At the DFT (PBEsol) level, magnesium indium aluminum oxide (MgInAlO4) (R3m, No. 160) (under uniaxial strain of +3% in the [0001] direction) shows a wavenumber of the lowest-lying optical phonon at the Brillouin zone centre (negative if imaginary) of 114.3 cm⁻¹, a Tr(κ_L)/3 at 300 K of 23.89 W/(m·K), a lattice thermal conductivity κ_⊥ (normal to c) at 300 K of 27.99 W/(m·K), a lattice thermal conductivity κ_L along c at 300 K of 15.71 W/(m·K) and a mean phonon thermal conductivity κ_ph at 300 K, excluding phonon-isotope scattering of 24.07 W/(m·K). At the DFT (r2SCAN) level, intermetallic Au2AgIn2Sn (P-4m2, No. 115) (biaxially strained by -0.75% in the (001) plane) shows a wavenumber of the lowest-lying optical phonon at the Brillouin zone centre (negative if imaginary) of 38.44 cm⁻¹. At the DFT (r2SCAN) level, B2AsSb (P-4m2, No. 115) ([100]–[001] shear strain: +1.5%) shows a wavenumber of the lowest-lying optical phonon at the Brillouin zone centre (negative if imaginary) of 161.2 cm⁻¹, a Tr(κ_L)/3 at 300 K of 288.6 W/(m·K), a lattice thermal conductivity κ_⊥ (normal to c) at 300 K of 329.9 W/(m·K), a lattice thermal conductivity κ_L along c at 300 K of 206.0 W/(m·K) and a mean phonon thermal conductivity κ_ph at 300 K, excluding phonon-isotope scattering of 389.7 W/(m·K). At the PET-OMAD-S (machine-learned potential) level, hafnium aluminum tin carbide (Hf4AlSnC2) (P-6m2, No. 187) shows a wavenumber of the lowest-lying optical phonon at the Brillouin zone centre (negative if imaginary) of 48.84 cm⁻¹. At the DFT (r2SCAN) level, calcium bismuth hafnium oxide (CaBi2HfO6) (R3, No. 146) (biaxially strained by -2.4% in the (0001) plane) shows a wavenumber of the lowest-lying optical phonon at the Brillouin zone centre (negative if imaginary) of 71.92 cm⁻¹. At the GFN1-xTB (tight binding) level, indium gallium arsenide (InGa3As4) (R3m, No. 160) shows a wavenumber of the lowest-lying optical phonon at the Brillouin zone centre (negative if imaginary) of 23.28 cm⁻¹. According to DFT (PBEsol), scandium gallium aluminum nitride (ScGaAlN3) (I4mm, No. 107) (at 2.5 GPa) has a wavenumber of the lowest-lying optical phonon at the Brillouin zone centre (negative if imaginary) of 144.2 cm⁻¹, a Tr(κ_L)/3 at 300 K of 6.866 W/(m·K), a lattice thermal conductivity κ_⊥ (normal to c) at 300 K of 7.901 W/(m·K), a lattice thermal conductivity κ_L along c at 300 K of 4.796 W/(m·K) and a mean phonon thermal conductivity κ_ph at 300 K, excluding phonon-isotope scattering of 6.878 W/(m·K). According to DFT (PBEsol), Li2CdCl2Br2 (Cmmm, No. 65) (lattice parameters set to Li2MgCl2Br2 values) has a wavenumber of the lowest-lying optical phonon at the Brillouin zone centre (negative if imaginary) of 70.92 cm⁻¹, an average electronic part of the relative permittivity of 3.748 and an isotropically averaged refractive index n(λ → ∞) of 1.936. At the PET-OMAD-S (machine-learned potential) level, Zr2CN4 (P-3m1, No. 164) shows a wavenumber of the lowest-lying optical phonon at the Brillouin zone centre (negative if imaginary) of 149.4 cm⁻¹. At the hybrid DFT (HSE06) level, Hf4InAl (P-6m2) shows a wavenumber of the lowest-lying optical phonon at the Brillouin zone centre (negative if imaginary) of 64.46 cm⁻¹. According to PET-MAD-S 1.6 (machine-learned potential), cubic CaTiO3 (Pm-3m, No. 221) has a wavenumber of the lowest-lying optical phonon at the Brillouin zone centre (negative if imaginary) of -127.3 cm⁻¹. At the DFT-LDA level, ZnAlBS4 (I-4, No. 82) shows a wavenumber of the lowest-lying optical phonon at the Brillouin zone centre (negative if imaginary) of 123.7 cm⁻¹.